Computed values

1. tetragonal Pd5BiSe (space group #123), neutral Pd-on-Bi antisite, 28-atom supercell: DFT (PBEsol) (remark: doubtful: the average over energy may be far from the value at the Fermi level itself, and can even change the other way) electronic density of states near the Fermi level (within about 0.4 eV) 0.663 states/eV per atom
2. V2WSi6 (space group C222), neutral W vacancy, 36-atom cell: rev-vdW-DF2 electronic density of states near the Fermi level (within about 0.4 eV) 0.405 states/eV per atom
3. tetragonal La2FeCoSn2N2 (space group #115): SOGGA electronic density of states near the Fermi level (within about 0.4 eV) 0.628 states/eV per atom, spin polarization ratio near the Fermi energy -40.64 %, highest spin moment of any atom 2.188 μ_B
4. Mg2ScZn (space group F-43m), neutral Zn vacancy, 32-atom cell: LAK electronic density of states near the Fermi level (within about 0.4 eV) 0.428 states/eV per atom
5. SrFe2PAs (space group I4mm), neutral Sr vacancy, 25-atom cell: DFT (LDA) electronic density of states near the Fermi level (within about 0.4 eV) 0.792 states/eV per atom
6. Ba3Sr2Al5Sn (space group P-6m2): DFT (LDA) (remark: doubtful) electronic density of states near the Fermi level (within about 0.4 eV) 0.494 states/eV per atom
7. BaSr3Zn8Al2Sn6 (space group Fmm2): DFT (LDA) (remark: doubtful) electronic density of states near the Fermi level (within about 0.4 eV) 0.239 states/eV per atom
8. monoclinic CaMg8Al4 (space group #12): DFT (r2SCAN) electronic density of states near the Fermi level (within about 0.4 eV) 0.370 states/eV per atom
9. monoclinic Sc3Bi2Se (space group #12), substitutional S on the Se site, 1/6 substitution: DFT (r2SCAN) electronic density of states near the Fermi level (within about 0.4 eV) 0.441 states/eV per atom
10. cubic NbRuNiAl (space group #216), substitutional Fe on the Ru site, 1/8 substitution: DFT (r2SCAN) electronic density of states near the Fermi level (within about 0.4 eV) 0.423 states/eV per atom, spin polarization ratio near the Fermi energy 2.16 %, net spin magnetic moment per cell 15.69 μ_B, highest spin moment of any atom 1.639 μ_B
11. orthorhombic Ta4SiC2 (space group #63): r2SCAN-L electronic density of states near the Fermi level (within about 0.4 eV) 0.366 states/eV per atom
12. hexagonal Ti5Si3, substitutional Co on the Ti site (15-fold site), 1/20 substitution: r2SCAN+rVV10 electronic density of states near the Fermi level (within about 0.4 eV) 0.699 states/eV per atom
13. tetragonal Pt3Se4 (space group #141): DFT (r2SCAN) electronic density of states near the Fermi level (within about 0.4 eV) 0.312 states/eV per atom
14. tetragonal Ni7GaP2 (space group #139), neutral Ni vacancy (12-fold site), 50-atom supercell: HSEsol electronic density of states near the Fermi level (within about 0.4 eV) 0.301 states/eV per atom
15. hexagonal Ba5Ga5Si (space group #187), substitutional Sb on the Si site, 1/4 substitution: DFT (r2SCAN) (remark: doubtful) electronic density of states near the Fermi level (within about 0.4 eV) 0.301 states/eV per atom
16. hexagonal SrRh6As4 (space group #187): HSE12s electronic density of states near the Fermi level (within about 0.4 eV) 0.371 states/eV per atom
17. hexagonal Sc3Zr (space group #187), substitutional Nb on the Zr site, 1/9 substitution: DFT (r2SCAN) electronic density of states near the Fermi level (within about 0.4 eV) 1.513 states/eV per atom
18. orthorhombic ordered Zr0.5Ti1.5N (space group #38), neutral Ti-on-Zr antisite, 24-atom supercell: r2SCAN+D3(BJ)-ATM+SOC electronic density of states near the Fermi level (within about 0.4 eV) 0.491 states/eV per atom
19. Pt4PdCu4 (space group I4/mmm): DFT (r2SCAN) electronic density of states near the Fermi level (within about 0.4 eV) 0.745 states/eV per atom
20. D03 Mn3Si, substitutional Sn on the Si site, 1/8 substitution: DFT (r2SCAN) (remark: doubtful: the cells may be in different spin or electronic states, so their differences needn't come from the stated change) electronic density of states near the Fermi level (within about 0.4 eV) 0.567 states/eV per atom, spin polarization ratio near the Fermi energy 96.59 %, net spin magnetic moment per cell 8 μ_B, highest spin moment of any atom 3.311 μ_B
21. tetragonal SrGa3Al4 (space group #123), substitutional Sn on the Al site, 1/16 substitution: DFT (PBEsol) electronic density of states near the Fermi level (within about 0.4 eV) 0.294 states/eV per atom
22. monoclinic La5Ti2O12 (space group #12), neutral La vacancy (site 2 of 3), 38-atom supercell: hybrid DFT (HSE06) electronic density of states near the Fermi level (within about 0.4 eV) 0.616 states/eV per atom
23. trigonal Ba3SrPt2O9 (space group #164), substitutional Cs on the Ba site (9-fold site), 1/6 substitution: BEEF-vdW electronic density of states near the Fermi level (within about 0.4 eV) 0.701 states/eV per atom
24. cubic UNi4Al (space group #216), substitutional Tl on the Al site, 1/4 substitution: DFT (PBEsol) electronic density of states near the Fermi level (within about 0.4 eV) 1.718 states/eV per atom